{"formula": "intermetallic Pd5PtCu6", "sg": "Cmmm, no. 65", "xc": "DFT-r2SCAN", "ε″ (interband, 0.5 eV)": 34, "ε″ (interband, 0.75 eV)": 31, "ε″ (interband, 1 eV)": 22, "ε″ (interband, 1.25 eV)": 22, "ε″ (interband, 1.5 eV)": 23, "ε″ (interband, 2 eV)": 19}
{"formula": "RbV3Sb5 (rubidium vanadium antimonide)", "sg": "P6/mmm, no. 191", "xc": "r2SCAN+rVV10", "ε″ (interband, 3 eV)": 11, "ε″ (interband, 5 eV)": 10}
{"formula": "intermetallic La2Pd3AuSn4", "sg": "P-4m2, no. 115", "xc": "DFT-r2SCAN", "ε″ (interband, 3 eV)": 10, "ε″ (interband, 5 eV)": 7.8}
{"formula": "HfPd8Al2", "sg": "Immm", "xc": "DFT-r2SCAN", "ε″ (interband, 3 eV)": 16, "ε″ (interband, 5 eV)": 6.7}
{"formula": "HoOs2Si2", "sg": "I4/mmm", "xc": "DFT-r2SCAN", "ε″ (interband, 3 eV)": 11, "ε″ (interband, 5 eV)": 10}
{"formula": "Pd6Ag5Sb (palladium silver antimonide)", "sg": "Immm, no. 71", "xc": "DFT-r2SCAN", "ε″ (interband, 3 eV)": 8.5, "ε″ (interband, 5 eV)": 5.0}
{"formula": "HfRhAuZn", "sg": "I-4m2", "xc": "DFT-r2SCAN", "ε″ (interband, 0.5 eV)": 53, "ε″ (interband, 0.75 eV)": 36, "ε″ (interband, 1 eV)": 31, "ε″ (interband, 1.25 eV)": 30, "ε″ (interband, 1.5 eV)": 28, "ε″ (interband, 2 eV)": 26}
{"formula": "LaAsS", "sg": "Pnma", "xc": "DFT-r2SCAN", "ε″ (interband, 3 eV)": 7.3, "ε″ (interband, 5 eV)": 10}
{"formula": "Y6GaSi2 (yttrium gallium silicide)", "sg": "Immm, no. 71", "xc": "DFT-r2SCAN", "ε″ (interband, 3 eV)": 12, "ε″ (interband, 5 eV)": 6.9}
{"formula": "NdIrGe (neodymium iridium germanide)", "sg": "Pnma, no. 62", "xc": "DFT-r2SCAN", "ε″ (interband, 3 eV)": 12, "ε″ (interband, 5 eV)": 10}
{"formula": "NiPt3Ge4", "sg": "Pm", "xc": "DFT-r2SCAN", "ε″ (interband, 3 eV)": 16, "ε″ (interband, 5 eV)": 11}
{"formula": "intermetallic Sr2Mg6Ag3", "sg": "P-62m, no. 189", "xc": "DFT-r2SCAN", "ε″ (interband, 0.5 eV)": 77, "ε″ (interband, 0.75 eV)": 51, "ε″ (interband, 1 eV)": 36, "ε″ (interband, 1.25 eV)": 19, "ε″ (interband, 1.5 eV)": 14, "ε″ (interband, 2 eV)": 6.4}
{"formula": "intermetallic Ca4ZnIn", "sg": "C2/c, no. 15", "xc": "DFT-r2SCAN", "ε″ (interband, 3 eV)": 4.0, "ε″ (interband, 5 eV)": 3.6}
{"formula": "intermetallic ErMo2Al4", "sg": "I4/mmm, no. 139", "xc": "DFT-r2SCAN", "ε″ (interband, 3 eV)": 13, "ε″ (interband, 5 eV)": 14}
{"formula": "Zr2Ni9Sb (zirconium nickel antimonide)", "sg": "P4/mmm, no. 123", "xc": "DFT-r2SCAN", "ε″ (interband, 0.5 eV)": 17, "ε″ (interband, 0.75 eV)": 48, "ε″ (interband, 1 eV)": 42, "ε″ (interband, 1.25 eV)": 39, "ε″ (interband, 1.5 eV)": 54, "ε″ (interband, 2 eV)": 31}
{"formula": "Ba2AgZn4Ga3", "sg": "P-4m2", "xc": "DFT-r2SCAN", "ε″ (interband, 3 eV)": 12, "ε″ (interband, 5 eV)": 4.9}